At the r²SCAN level, InGaZnO4 (R3m) with Ta on 25% of the Zn sites (3.1×10²¹ cm⁻³) (crystal with Ga and Zn in separate layers, periodic array of neutral dopants, at the undoped r2SCAN lattice, site symmetry m, no spin-orbit coupling) (remark: not checked against measurements; another form is close in energy, and other methods may prefer it; the valence band edge is ill-defined) shows a mean energy of the second-lowest majority-spin Ta d level in the conduction band (above the valence band edge) of 4.24 eV, a bottom of the second-lowest majority-spin Ta d level in the conduction band (above the valence band edge) of 3.75 eV, a top of the second-lowest majority-spin Ta d level in the conduction band (above the valence band edge) of 4.58 eV, a filling of the second-lowest majority-spin Ta d level in the conduction band of 13 % and a share on Ta of the second-lowest majority-spin Ta d level in the conduction band of 53 %.